Calculated properties

[HSEsol] Zr3CoAl3Sn2 (P-62m), (10-10) surface, 18.1 Å film (remark: doubtful: it includes the strain energy of another functional's geometry): γ_surf = 1.37 J/m²
[rev-vdW-DF2] ZrPdAg (#107), (110) face, film thickness 4.9 Å (remark: doubtful: it includes the strain energy of another functional's geometry): γ_surf = 1.55 J/m²
[LDA] CaInAs (P4/nmm), (100) surface, 12.5 Å film (remark: doubtful: it includes the strain energy of another functional's geometry): γ_surf = 0.84 J/m²
[PBEsol] Ti5Mo3 (#123), (110) face, film thickness 9.0 Å: γ_surf = 2.22 J/m²
[r2SCAN] Rh3Co4 (#160), (11-20) face, film thickness 5.2 Å: γ_surf = 2.31 J/m²
[PET-OMat-S (machine-learned potential)] CaLa2ThN4 (#139), (100) face, film thickness 12.8 Å: γ_surf = 0.65 J/m²
[PET-MAD-S 1.6+D3(BJ) (machine-learned potential)] YScN2 (R-3m), (10-10) surface, 3.8 Å film: γ_surf = 2.23 J/m²
[r2SCAN] Cs4IrO4 (#12), (010) face, film thickness 6.7 Å: γ_surf = 0.38 J/m²
[PBEsol] Lu5Ir2 (#15), (001) face, film thickness 10.4 Å: γ_surf = 1.44 J/m²
[PET-OMat-S (machine-learned potential)] NbW (#227), (111) face, film thickness 18.5 Å: γ_surf = 2.68 J/m²
[PBEsol] Ba3Zn2Ge4 (#12), (110) face, film thickness 8.2 Å: γ_surf = 0.74 J/m²
[PBEsol] Sc4Ru2PdGa (#166), (11-20) face, film thickness 9.1 Å: γ_surf = 1.62 J/m²